r2SCAN+rVV10 gives a freestanding ZrO2 membrane with (001) faces and 6 cation layers, derived from the tetragonal P42/nmc polymorph (indexed on a 3.6 × 3.6 × 5.2 Å cell, with 1 NH3 taken up on each face per 26 Å² cell) (remark: not checked against measurements; the film left that phase as it relaxed, and what it became depends on the search) a ⟨M–O⟩ bond length of 4-coordinated surface O atoms of 2.23 angstrom and an avg. Bader charge of surface O (CN = 4) of -1.36 e.
r2SCAN+rVV10 predicts that the 10-cation-layer free-standing (110) slab of NaCl-type GaN (Fm-3m) (2×2 cell, with 3 H2O taken up on each face per 50 Å² cell) (remark: not checked against measurements; the film's outer layers changed phase) has a mean cation–O bond length for O with cation coordination number 4, film interior of 2.04 angstrom and a mean q_Bader of O (4 cation neighbours, interior of the film) of -1.34 e.